crystal; symmetry; system; functional; specific surface energy [J/m2]
Hf4CS (10-11) surface; P63/mmc, #194; -; r²SCAN; 2.2
MoPa2 (1 0 1) surface; I4/mcm, #140; -; r2SCAN+rVV10; 1.8
CuCsH2S2 (1 0 -1) surface; P21/c, #14; -; r2SCAN+rVV10; 0.1
Ni2B (dinickel boride); I4/mcm, #140; (1 1 2) face, spin-unpolarized; r2SCAN+rVV10; 2.9
ZrY2Sb2 (0 0 1) surface; I4/mmm, #139; -; r2SCAN+rVV10; 0.8
BeO (beryllium monoxide); P42/mnm, #136; (1 0 0) face; r2SCAN+rVV10; 1.2
Pd2Hf2Ba (0 0 1) surface; I4/mmm, #139; another cut of the same face; r²SCAN; 1.1
Si4BC4P (01-12) surface; P3m1, #156; -; r²SCAN; 3.0